Simulation summary

Within ωB97M(2)//PBE0-D3(BJ), the gas-phase reaction SeEt2 + HF → SeEtF + C2H6 (remark: not checked against measurements) is found to have an enthalpy of reaction at 298 K of 58.5 kJ mol⁻¹.
the gas-phase reaction cymene → cyclo[C(C(CH3)2)CHCHC(CH3)CHCH] + H (cymene: p-cymene) was studied in r²SCAN-D4//PBE0-D3(BJ) (remark: not checked against measurements), where its enthalpy of reaction at 298 K equals 332.2 kJ mol⁻¹.
the gas-phase reaction CF2CCHCCF → CF2CCCCF + H was studied in optB88-vdW//PBE0-D3(BJ), where its enthalpy of reaction at 298 K equals 320.7 kJ mol⁻¹.
the gas-phase reaction MoEt6 + NH3 → MoEt5(NH2) + C2H6 was studied in ωB97M-V//PBE0-D3(BJ) (remark: not checked against measurements), where its enthalpy of reaction at 298 K equals -99.5 kJ mol⁻¹, its G(products) − G(reactants) at 298 K and 1 bar equals -94 kJ mol⁻¹, its G(products) − G(reactants) at 500 K and 1 bar equals -93 kJ mol⁻¹ and its G(products) − G(reactants) at 700 K and 1 bar equals -92 kJ mol⁻¹.
Within PBE0-D3(BJ)//ωB97X-D3(BJ), the gas-phase reaction H2O + cyclo[NHSiH2NHSiH2] → NH2SiH2NHSiH2OH (second reactant: a molecular model of a silazane ring of two Si; surface modeled: silicon nitride) (remark: not checked against measurements; a structure keeps a stray imaginary mode) is found to have a ΔH_rxn at 298 K of -131.8 kJ mol⁻¹.
the gas-phase reaction Si(CH3)3(NHSi(CH3)3) + Si(OH)2(OSiH3)2 → Si(CH3)3(OSi(OH)(OSiH3)2) + Si(CH3)3(NH2) (second reactant: a molecular model of a geminal silanol; surface modeled: silica) was studied in ωB97M-V//ωB97X-D3(BJ) (remark: not checked against measurements), where its ΔH_rxn at 298 K equals -59.1 kJ mol⁻¹, its Gibbs free energy of the products relative to the reactants at 100 °C and 1 bar equals -61.4 kJ mol⁻¹, its Gibbs free energy of the products relative to the reactants at 200 °C and 1 bar equals -61.5 kJ mol⁻¹, its Gibbs free energy of the products relative to the reactants at 300 °C and 1 bar equals -61.5 kJ mol⁻¹ and its Gibbs free energy of the products relative to the reactants at 400 °C and 1 bar equals -61.4 kJ mol⁻¹.
the gas-phase reaction P(OEt)3 + H2O → P(OH)(OEt)2 + EtOH was studied in CCSD(T)//PBE0-D3(BJ) (remark: not checked against measurements), where its enthalpy of reaction at 298 K equals 12.9 kJ mol⁻¹.
Within ωB97M(2)//PBE0-D3(BJ), the gas-phase reaction CH3C(CH2)NH2 → CH2CCH2 + NH3 (remark: not checked against measurements) is found to have an enthalpy of reaction at 298 K of 133.8 kJ mol⁻¹.